Computed values

Task: estimate the HSE06 on r2SCAN+rVV10 geometries result for t-phase HfO₂ (space group P42/nmc) with 6.25 cation% Mg and 6.25 cation% W (no applied stress, one SQS realization with cell contents Hf₂₈Mg₂W₂O₆₄) (remark: not checked against measurements; the tetragonal cell is distorted, and is tetragonal only on average).
Answer: offset of the highest occupied level from that of the polar Pca2_1 phase, aligned at the anions -0.14 eV and CBO with respect to the polar Pca21 phase, aligned at the anions 0.28 eV